Calculated properties

ordered InSb0.5P0.5 in I-42d, (110) facet by r²SCAN+rVV10 -> γ_surf 0.7 J/m^2